DFT results

According to PBEsol (partly with r²SCAN force constants) + T-matrix, Fe on C's site in 3C-SiC [F-43m] (charge +1, 1 unpaired electron, Fe relaxed off the site, like an interstitial beside a vacancy) (remark: not checked against measurements; the defect's scattering is probably a little low; a charged defect's resonance can depend on the cell's size; leaves out scattering by the defect's spin or reorientation; from a small supercell, whose images affect the defect strongly; rough, as it relaxed to another structure than r2SCAN's; that move may be an artifact of one k-point; sensitive to a small gap between the defect's levels) has a lowest resonant phonon-scattering frequency (sharp or broad, from the scattering phase shifts) of 3.9 THz. According to PBEsol (partly with r²SCAN force constants) + T-matrix, substitutional Sn on the P site (Sn_P) in zinc-blende boron monophosphide (q = -1) (remark: not checked against measurements) has a lowest resonant phonon-scattering frequency (sharp or broad, from the scattering phase shifts) of 4.2 THz.